formula; system; theory; remark; result
oxygen vacancy near the SiO2/Si(111) interface; 1.0 Å into the amorphous SiO2 from interface 2, at a site bonded to 2 Si, Fermi level at the VBM of Si, against O2 molecules; DFT-HSE06; "one site in one model; not converged with the cell's size; not checked against measurements"; formation energy (charge +2) 7.02 eV
two-atom system of uncharged Ar and Zr in free space; lowest electronic state found, spin-unrestricted; scalar-relativistic Hartree-Fock; unlike r2SCAN's; "net number of unpaired spins (1.2 Å apart) 4; net number of unpaired spins (1.3 Å apart) 2; net number of unpaired spins (1.4 Å apart) 2; net number of unpaired spins (1.5 Å apart) 2"
amorphous In-Zn-O with In:Zn = 1:3; "Zn atom (bonded to 4 O and 1 H; to 5 O without the defect; 1.86 Å from the defect) at interstitial H (charge -1; as H on metal; nearest metals Zn at 1.6 Å, Zn at 1.9 Å, In at 2.9 Å, Zn at 3.0 Å and Zn at 3.0 Å)"; DFT-r2SCAN; "not checked against measurements; a learned potential made the glass; usually not the lowest form at this charge; without the cell's charged background, about 0.2 eV higher per unit of positive charge; with the core hole its sign may differ"; "initial-state Zn 1s binding-energy shift (relative to its element's mean in the defect-free film) 0.26 eV; initial-state Zn 1s binding-energy shift (relative to the same atom without the defect) 0.31 eV"
Mo(110) with one atom added on the surface; reaction Mo(HCOO)* + HCOOH(g) → Mo(HCOO)2* + 0.5 H2(g) at the added Mo atom (originally bonded to 4 Mo), 1.75 nm² cell; RPBE//r2SCAN+rVV10; "not checked against measurements; a state may be metastable"; reaction energy of the ligand's uptake -1.43 eV
fragmentation of Ti(CH3C(CH2)CH3)F3 into TiF3 and CH3C(CH2)CH3 (all adsorbed) on the aluminum-terminated (110) facet of Al3Ti; -; harmonic transition-state theory on RPBE//rev-vdW-DF2; no saddle was found on the path; "log10 of the forward rate constant in s⁻¹ (200 °C) 13.0; log10 of the forward rate constant in s⁻¹ (300 °C) 13.1; log10 of the forward rate constant in s⁻¹ (400 °C) 13.1; log10 of the backward rate constant in s⁻¹ (300 °C, per site at unit coverages) 11.5"
gaseous SiH(NHtBu); name: (tert-butylamido)hydridosilicon; ωB97M-V//ωB97X-D3(BJ); not checked against measurements; "vertical ionization energy 8.37 eV; adiabatic ionization energy 7.97 eV"
*CH3C(O)CH2O → *CH2C(O)CH2O + *H over Cu(111); -; optB88-vdW//rev-vdW-DF2; the same calculation in rev-vdW-DF2 missed its lab check; activation barrier from the adsorbed reactant 1.20 eV
α-cristobalite SiO2 (101) with silanol number αOH = 4.9 nm⁻² (single silanols); "O atom (in C7H12NOZr; bonded to H and Zr; accepting an H bond from O, donating an H bond to O) of the adsorbed product of the step O-Zr(C5H5)(NMe2)2* + H2O → O-Zr(C5H5)(NMe2)(OH)* + HNMe2 (earlier: ZrCp(NMe2)3 binds at O-H and loses NMe2 as HNMe2), coverage 0.61 per nm²"; r2SCAN+rVV10; the product may have lower forms; "bond length O-H 0.97 Å; bond length O-Zr 1.97 Å; hydrogen-bond length from H to its acceptor (accepted from O) 1.70 Å; hydrogen-bond length from H to its acceptor (donated to O) 2.00 Å; height above the adsorbate-free surface's top heavy atom 1.2 Å"
initially bare (10-10)-oriented GaN after a surface uptake of 9.1 × 10¹⁴ HF/cm²; 0.99 nm² cell; r2SCAN+rVV10; a rebuilt layer, which a real surface needn't reach; "highest occupied level of the slab's upper half (relative to vacuum) -6.58 eV; lowest unoccupied level of the slab's upper half (relative to vacuum) -2.99 eV"
OH-terminated amorphous Al2O3 (7.2 OH nm⁻²); hexafluoroacetylacetone (enol) adsorbed, 1.11 nm² cell; ωB97M-V//r2SCAN+rVV10; "not checked against measurements; one patch of a glass that a learned potential made; the slab has a lower form"; molecular adsorption energy (negative if bound) -1.29 eV
reaction SnF4(PH3)(g) + e⁻ → SnF3(PH3)⁻(g, weakly bound fragment complex) + F(g); -; B2GP-PLYP-D3(BJ)//ωB97X-D3(BJ); not checked against measurements; thermochemical threshold energy at 0 K 0.72 eV
the Σ83 (735)[11-2] symmetric tilt grain boundary in rock-salt TiN; -; DFT-r2SCAN; not checked against measurements; "work of separation to the crystal's plain, relaxed faces 3.53 J/m²; work of cleaving the perfect crystal on the boundary's planes 6.07 J/m²"
cyclo[CH2CH2CH2CH2CH]* → cyclo[CH2CH2CH2CHCH]* + H* on Al/Sc-terminated Al3Sc(111); -; RPBE//rev-vdW-DF2; not checked against measurements; reaction energy (each species adsorbed separately) 0.23 eV
one Si atom on free-standing graphene with a divacancy; at the transition state for passing through; r2SCAN+rVV10; -; net spin moment 0.00 μB
hcp Ru(0001) / B20 PdAl(001) junction; listed from the bottom up, matched at 15:4 surface cells, strained by up to 1%, each crystal's close-packed rows turned from the last one's by 7°; DFT-r2SCAN; an idealized interface; "interlayer spacing (between the lower Ru and the upper PdAl) 2.40 Å; shortest Ru-Al distance (between the lower Ru and the upper PdAl) 2.40 Å; shortest Ru-Pd distance (between the lower Ru and the upper PdAl) 2.55 Å"
antipolar orthorhombic (Pbca) ZrO2 with Gd on 3.12% of the cation sites, Sc on 3.12% of the cation sites and compensating vacancies on 1.56% of the O sites; stress-free, one quasi-random Zr30GdScO63 cell; DFT (LDA); not checked against measurements; energy relative to the polar Pca21 phase -8.5 meV per formula unit